Calculated properties

crystal & symmetry & theory & result \\
\hline
GaGeO3 & P-31m & r2SCAN meta-GGA & m*e along the lightest axis 0.24 m_e; m*e along the heaviest axis 0.34 m_e; energy of the next band above the CBM at the same k-point, relative to the CBM 3.28 eV; minimum energy separation to the next conduction band for states near the CBM 3.14 eV; splitting between the spin-up and spin-down conduction band minima 0.00 eV; minimum eigenvalue of the hole effective-mass tensor 0.46 m_e \\
Ca2CdP2 & Cmc2_1 & r2SCAN meta-GGA & m*e along the lightest axis 0.20 m_e; m*e along the heaviest axis 1.37 m_e; energy of the next band above the CBM at the same k-point, relative to the CBM 1.02 eV; minimum energy separation to the next conduction band for states near the CBM 0.00 eV; splitting between the spin-up and spin-down conduction band minima 0.00 eV; minimum eigenvalue of the hole effective-mass tensor 0.24 m_e \\
ZnGa2O4 spinel & - & r2SCAN meta-GGA & m*e along the lightest axis 0.27 m_e; m*e along the heaviest axis 0.27 m_e; energy of the next band above the CBM at the same k-point, relative to the CBM 3.60 eV; minimum energy separation to the next conduction band for states near the CBM 3.52 eV; splitting between the spin-up and spin-down conduction band minima 0.00 eV; minimum eigenvalue of the hole effective-mass tensor 2.07 m_e \\
beta-CdP2 & P4_32_12 & r2SCAN meta-GGA & m*e along the lightest axis 0.56 m_e; m*e along the heaviest axis 0.82 m_e; energy of the next band above the CBM at the same k-point, relative to the CBM 0.18 eV; minimum energy separation to the next conduction band for states near the CBM 0.01 eV; splitting between the spin-up and spin-down conduction band minima 0.00 eV; minimum eigenvalue of the hole effective-mass tensor 0.62 m_e \\
corundum-type Mg4Ta2O9 & - & a calculation of effective masses (r²SCAN on HSE06's structure, without spin-orbit coupling) & m*e along the lightest axis 1.05 m_e; m*e along the heaviest axis 1.73 m_e; m*_DOS,e 1.35 m_e; energy of the next band above the CBM at the same k-point, relative to the CBM 0.64 eV; minimum energy separation to the next conduction band for states near the CBM 0.22 eV; splitting between the spin-up and spin-down conduction band minima 0.00 eV \\
hexagonal Al4SiC4 & - & a calculation of effective masses (r²SCAN on HSE06's structure, without spin-orbit coupling) & m*e along the lightest axis 0.30 m_e; m*e along the heaviest axis 0.50 m_e; m*_DOS,e 0.77 m_e; energy of the next band above the CBM at the same k-point, relative to the CBM 0.27 eV; minimum energy separation to the next conduction band for states near the CBM 0.09 eV; splitting between the spin-up and spin-down conduction band minima 0.00 eV \\
Ag16Ge7SiO24 & P1 & a calculation of effective masses (r²SCAN on HSE06's structure, without spin-orbit coupling) & m*e along the lightest axis 0.35 m_e; m*e along the heaviest axis 0.65 m_e; m*_DOS,e 0.48 m_e; energy of the next band above the CBM at the same k-point, relative to the CBM 2.16 eV; minimum energy separation to the next conduction band for states near the CBM 1.75 eV; splitting between the spin-up and spin-down conduction band minima 0.00 eV \\
AgAl3As2Te2 & P-4m2 & r²SCAN+rVV10 & m*e along the lightest axis 0.28 m_e; m*e along the heaviest axis 11.03 m_e; energy of the next band above the CBM at the same k-point, relative to the CBM 0.47 eV; minimum energy separation to the next conduction band for states near the CBM 0.19 eV; splitting between the spin-up and spin-down conduction band minima 0.00 eV; minimum eigenvalue of the hole effective-mass tensor 0.48 m_e \\